At the DFT-PBEsol level, hexagonal CsVCl3 [P63/mmc] shows a total magnetic moment per atom of 0.44 μB per atom. At the DFT-HSE06 level, cubic LiZrCoSi [F-43m] (in the unit cell of LiZrIrSi) shows a total magnetic moment per atom of 0.00 μB per atom. According to WC, monoclinic NiWO4 [P2/c] (+3% [010] uniaxial strain) has a total magnetic moment per atom of 0.33 μB per atom. According to PBEsol+SOC, NpSb2 [Cmce] has a total magnetic moment per atom of 1.10 μB per atom.